Simulation summary

Task: estimate the hybrid DFT (HSE06) result for TaNbN2 (P-6).
Answer: density of electronic states g(E) within roughly 0.4 eV on either side of the Fermi level 0.110 states/eV per atom

Task: estimate the PBEsol+DMFT result for Zn3Pt6CoNi2 (C2/m).
Answer: largest paramagnetic-state d-shell local moment at long times 1.579 μ_B, max. d-shell μ_inst 1.872 μ_B and quasiparticle mass enhancement 3.133

Task: estimate the DFT (PBEsol) result for Ti3VC3N (R3m).
Answer: mean atomic volume 9.4 Å3/atom

Q: What does rigid-ion Morse (force field) give for Ca2Zn3O5 (R-3m)?
A: The Hill shear modulus is 72.46 GPa, the Hill Young's modulus E_H is 187.0 GPa, the elastic stiffness c11 is 223.8 GPa, the elastic stiffness c12 is 113.0 GPa, the elastic stiffness c13 is 96.97 GPa and the elastic stiffness c33 is 282.1 GPa.

Task: estimate the MS0 result for magnesium niobate (C2/m).
Answer: m_h* (harmonic average over directions) 2.468 m_e

Task: estimate the r2SCAN+D3(BJ) result for Ga3Al2N4P (R3m).
Answer: mean atomic volume 12.4 Å3/atom

Q: What does HSE06+BSE give for HgB2C8N8 (P-3m1) ((0001) in-plane biaxial strain of -3%)?
A: The E_B of the lowest-lying direct exciton is 1.939 eV and the refractive index at λ = 589 nm from the Bethe–Salpeter equation is 1.652.

Task: estimate the r2SCANh result for FrTl2NbS4 (I-42m) (+0.8% axial strain in the [110] direction).
Answer: theoretical E_g (direct) 3.420 eV

Task: estimate the DFT (r2SCAN) result for ZnAlAsSe (R3m) ((0001) in-plane biaxial strain of -0.5%).
Answer: unit-cell parameter a 3.989 Å, unit-cell edge length c 19.67 Å, mass per unit volume 4.525 g/cm³, mean NN distance 2.428 Å, minimum first-shell coordination distance d_min of Zn 2.421 Å and longest Zn bond length in the first coordination shell 2.479 Å

Q: What does DFT (r2SCAN) give for GaAl2P3 (P3m1) (-1.2% biaxial strain in the (0001) plane) (remark: without LO-TO splitting)?
A: The highest optical phonon frequency at Γ is 458 cm-1.

Task: estimate the MS2 result for Ag2Ga2S3Te (C2) (remark: doubtful: it includes the strain energy of another functional's geometry).
Answer: formation energy -0.41 eV/atom

Task: estimate the DFT (r2SCAN) result for HfMnAu4 (P4/mmm).
Answer: minimum optical phonon frequency ω_min at the Γ point (imaginary modes negative) 56.78 cm-1

Q: What does SevenNet-0 (machine-learned potential) give for La2Al3Ge (P-6m2)?
A: The formation energy is -0.61 eV/atom.

Q: What does DFT (LDA) give for MoNb4N5 (P-6m2)?
A: The density of electronic states g(E) within roughly 0.2 eV on either side of the Fermi level is 0.230 states/eV per atom.

Q: What does hybrid DFT (HSE06) give for cubic perovskite BaMoO3 (-3% axial strain in the [111] direction) (remark: without LO-TO splitting)?
A: The highest optical phonon frequency at Γ is 566 cm-1.

Task: estimate the EAM (force field) result for Cu2Al3 (P-3m1) (-1% uniaxial strain along [11-20]).
Answer: mean atomic volume 13.7 Å3/atom